DFT results

rev-vdW-DF2 run on Na2Ag2ThS4 in C2/m finished: calculated minimum vertical band gap = 1.496 eV
r²SCAN run on ZrHf2Sr2O8 in C2/m finished: electron band mass = 1.20 mₑ
rVV10 run on Sn2ZrS4Se2 in Cm, +1.5% isotropic strain within the (010) plane finished: mean atomic volume = 26 Å3/atom
GGA-PBEsol run on Mo2ZrSiC4 in P3m1, -0.5% isotropic strain within the (10-10) plane finished: mean atomic volume = 13 Å3/atom
SG4 run on Al2InN3 in P-3m1, -0.8% axial strain in the [11-20] direction finished: strain energy per atom = 0.805 meV per atom, applied uniaxial stress (σ > 0 for tension) = -3.200 GPa
Stillinger-Weber (force field) run on Zn2HgS2Te in P3m1 (remark: without LO-TO splitting) finished: highest-frequency Γ mode without LO–TO splitting = 416 cm⁻¹
HSE06+D3(BJ) run on PtSnTiS6 in P3m1 finished: mean atomic volume = 19 Å3/atom
HSE03 run on Sc4PSe3 in Pm-3m, +2% isotropic strain within the (111) plane finished: mean atomic volume = 20 Å3/atom
r²SCAN run on Mo2NiRh in Cmmm finished: calculated band gap Eg = 0.0 eV
GGA-PBEsol run on SnHgLi2SeTe3 in Cm finished: S-wave velocity of the polycrystalline material = 1.370 km/s, θD from elastic constants = 147.1 K
SevenNet-l3i5 (machine-learned potential) run on Cu3Au-type InPt3 finished: ΔEf = -0.4 eV/atom
PET-OMAD-S (machine-learned potential) run on Al3PAsSb in Cm, under 1.5 GPa finished: orientation-averaged phonon thermal conductivity at 300 K = 26.15 W/m-K, direction-averaged lattice contribution to the thermal conductivity at 300 K with every element isotopically pure = 26.49 W/m-K